First-principles data

hybrid DFT (HSE06) predicts that Ba2CaMgGe2 (space group Pmc21) has a crystal density of 4.320 g cm⁻³, a mean nearest-neighbour distance of 3.123 Å, a lattice parameter a of 4.917 Å, a length of lattice vector b of 9.057 Å, a cell length c of 8.360 Å and an average distance d_avg from Ca to the 4 nearest atoms of 3.079 Å.
DFT (r2SCAN) predicts that HfZr3Ni2Ge2Si2 (space group Cm) has a crystal density of 7.885 g cm⁻³, a mean nearest-neighbour distance of 2.489 Å, a lattice parameter a of 9.830 Å, a length of lattice vector b of 3.901 Å, a cell length c of 9.596 Å and a lattice angle β of the conventional cell of 118.1 degrees.
DFT (PBEsol) predicts that U2Ir2Tl (space group P4/mbm) has a crystal density of 17.48 g cm⁻³, a mean nearest-neighbour distance of 2.816 Å, a lattice parameter a of 7.706 Å, a cell length c of 3.407 Å and an average distance d_avg from Tl to the 14 nearest atoms of 3.254 Å.
hybrid DFT (HSE06) predicts that BeCdHg3S5 (space group P1) has a crystal density of 6.387 g cm⁻³, a mean nearest-neighbour distance of 2.337 Å, a lattice parameter a of 5.711 Å, a length of lattice vector b of 6.951 Å, a cell length c of 6.958 Å and an average distance d_avg from Cd to the 4 nearest atoms of 2.548 Å.
DFT (r2SCAN) gives ZnCu2Ag12 (space group Immm) a crystal density of 10.08 g cm⁻³, a mean nearest-neighbour distance of 2.792 Å, an average distance d_avg from Cu to the 12 nearest atoms of 2.812 Å and an average distance d_avg from Zn to the 12 nearest atoms of 2.831 Å.
DFT (r2SCAN) predicts that FeCu4Se3S (space group Cm) has a crystal density of 5.772 g cm⁻³, a mean nearest-neighbour distance of 2.323 Å, a lattice parameter a of 7.743 Å, a length of lattice vector b of 7.812 Å, a cell length c of 6.697 Å and a lattice angle β of the conventional cell of 124.7 degrees.
hybrid DFT (HSE06) gives Li3TaO4 (lithium orthotantalate) (space group I-43m) a crystal density of 5.937 g cm⁻³, a mean nearest-neighbour distance of 1.965 Å, a lattice parameter a of 8.409 Å and an average distance d_avg from Ta to the 6 nearest atoms of 2.009 Å.
DFT (r2SCAN) gives In6GaAs2PSb4 (space group Cm) a crystal density of 5.494 g cm⁻³, a mean nearest-neighbour distance of 2.650 Å, a lattice parameter a of 19.32 Å, a length of lattice vector b of 4.440 Å, a cell length c of 10.83 Å and a lattice angle β of the conventional cell of 111.8 degrees.
DFT (r2SCAN) gives Sr3In3Sn2GeH3 (space group R3) a crystal density of 5.341 g cm⁻³, a mean nearest-neighbour distance of 2.312 Å, a lattice parameter a of 7.947 Å, a cell length c of 15.70 Å, an average distance d_avg from Ge to the 3 nearest atoms of 2.658 Å and an average distance d_avg from Sn to the 3 nearest atoms of 2.815 Å.
DFT (r2SCAN) gives Y3Cu4Si3Ge (space group Imm2) a crystal density of 6.053 g cm⁻³, a mean nearest-neighbour distance of 2.595 Å, a lattice parameter a of 4.133 Å, a length of lattice vector b of 13.74 Å, a cell length c of 6.550 Å and an average distance d_avg from Si to the 3 nearest atoms of 2.476 Å.
DFT (r2SCAN) predicts that TiCu5Ag3 (space group Imm2) has a crystal density of 9.033 g cm⁻³, a mean nearest-neighbour distance of 2.575 Å, a lattice parameter a of 3.379 Å, a length of lattice vector b of 8.501 Å, a cell length c of 8.823 Å and an average distance d_avg from Cu to the 12 nearest atoms of 2.718 Å.
rVV10 gives Pd4Se2Te3S3 (space group P1) a crystal density of 6.653 g cm⁻³, a mean nearest-neighbour distance of 2.501 Å, a lattice parameter a of 6.353 Å, a length of lattice vector b of 6.414 Å, a cell length c of 6.510 Å and a mean nearest-neighbour (NN) separation for sulfur of 2.203 Å.